DFT-r2SCAN predicts that an O atom (bonded to 1 In and 3 Zn; 3.83 Å from the defect) at interstitial H (charge -1; as a hydroxyl; nearest metals Zn at 2.1 Å, Zn at 2.3 Å, Zn at 2.4 Å, In at 2.5 Å and In at 2.7 Å) in amorphous In-Ga-Zn oxide (In:Ga:Zn = 2:1:3) (remark: not checked against measurements; a learned potential made the glass; the structure isn't a minimum in HSE06; metals trap two of the electrons, and in HSE06 such forms are almost never as stable as charge +1; includes a lasting rearrangement of the glass; without the cell's charged background, about 0.2 eV higher per unit of positive charge; with the core hole its sign may differ) has an initial-state O 1s binding-energy shift (relative to its element's mean in the defect-free film) of 0.08 eV and an initial-state O 1s binding-energy shift (relative to the same atom without the defect) of -0.04 eV.
DFT-r2SCAN predicts that an O atom (neighbours Zn at 1.95 Å (which has 4 O), Zn at 1.98 Å (4 O), In at 2.09 Å (5 O), In at 2.21 Å (5 O)) in amorphous InZnO_x (In/Zn = 1/2) (defect-free quenched configuration #3) (remark: not checked against measurements; a learned potential made the glass) has an initial-state O 1s binding-energy shift (relative to its element's mean in the defect-free film) of 0.04 eV.
DFT-r2SCAN gives an O atom (bonded to 2 In and 2 Zn; 2.66 Å from the defect) at an O vacancy with one H 3.7 Å away (charge -1; as H on metal; the missing O was bonded to 2 In and 2 Zn; the metals nearest to the vacant site are Zn at 1.8 Å, In at 2.0 Å, Zn at 2.3 Å, In at 2.7 Å and In at 3.4 Å) in amorphous In-Ga-Zn oxide (In:Ga:Zn = 5:1:6) (remark: not checked against measurements; a learned potential made the glass; it may ionize in a larger cell; metals trap two of the electrons, and in HSE06 such forms are almost never as stable as charge +1; without the cell's charged background, about 0.2 eV higher per unit of positive charge; with the core hole its sign may differ) an initial-state O 1s binding-energy shift (relative to its element's mean in the defect-free film) of 0.09 eV and an initial-state O 1s binding-energy shift (relative to the same atom without the defect) of 0.15 eV.
DFT-r2SCAN predicts that an O atom (bonded to 2 Ga and 2 Zn; 2.85 Å from the defect) at an O vacancy with one H 2.9 Å away (charge -1; as H on metal; the missing O was bonded to 3 Ga; the metals nearest to the vacant site are Ga at 1.5 Å, Ga at 1.6 Å, Ga at 2.1 Å, Ga at 3.1 Å and Ga at 3.5 Å) in amorphous GaZnO_x (Ga/Zn = 5/1) (remark: not checked against measurements; a learned potential made the glass; metals trap two of the electrons; without the cell's charged background, about 0.2 eV higher per unit of positive charge; with the core hole its sign may differ) has an initial-state O 1s binding-energy shift (relative to its element's mean in the defect-free film) of -0.13 eV and an initial-state O 1s binding-energy shift (relative to the same atom without the defect) of -0.07 eV.